DFT results

We ran r2SCAN on HSE06 geometries on Fe incorporated on the In sublattice (Fe_In) in cubic indium(III) oxide (charge +1, spin 2, on the In site with 6 O at a mean 2.19 Å, about C2 symmetry, nucleus: In with 6 O at 2.12 to 2.29 Å, 3.33 Å from the atom with the most spin, mean of 2 alike) (remark: the isotropic part lacks core polarization) and found that its isotropic hyperfine coupling constant a_iso for ¹¹⁵In is 13.4 MHz and its axial hyperfine parameter b for indium-115 (with A∥ = a + 2b) is 1.20 MHz.